GaSe, ultrathin sheet, bilayer, one layer rotated by 180°, Se directly above Ga / HSE / theoretical smallest direct gap: 2.534 eV
MnFeNi₂ [I4/mmm] / PET-OMat-S (machine-learned potential) / G_VRH: 71.06 GPa / aggregate Young's modulus Y (VRH): 170.4 GPa / Γ-point frequency of the computational cell's topmost phonon branch: 276.2 cm-1 / Poisson's ratio from the Hill-averaged bulk and shear moduli: 0.199 / polycrystalline longitudinal elastic wave velocity vl: 4.748 km s⁻¹ / vt (polycrystal): 2.910 km s⁻¹
WS₂, ultrathin sheet, 2L, θ = 180°, S atop S / SCAN / conduction band minimum below the vacuum level: 3.95 eV
ordered Hf₀.₅Ti₀.₅VSi₄ [Amm2] / DFT-LDA (remark: doubtful: it includes the strain energy of another functional's geometry) / ΔHf: -0.51 eV per atom